bare (0001) surface of α-Al2O3, I atom (bonded to Al of the surface) of reacted SiI4 (split into I3Si (on Al and O) and I (on Al)), θ = 0.73 nm⁻² by HSE06 ΔSCF on r2SCAN+rVV10 geometries (remark: not checked against measurements; other products may be lower) → core-level I 3d5/2 binding-energy shift (relative to I bonded to Si in gaseous SiI4) -1.71 eV
amorphous SiO2 bearing 4.1 OH groups per square nanometer, I atom (in HfI2; bonded to Hf; one of 2 alike) of the adsorbed product of the step O-H* + O-HfI3* → (O)2HfI2* + HI (earlier: HfI4 binds at O-H and loses I as HI), θ = 0.69 nm⁻² by PBEsol ΔSCF on r2SCAN+rVV10 geometries (remark: not checked against measurements; one small patch, and a learned potential made the glass; the surface is metastable, as it has a lower form; the product may have lower forms) → core-level I 3d5/2 binding-energy shift (relative to I bonded to Hf in gaseous HfI4) -0.50 eV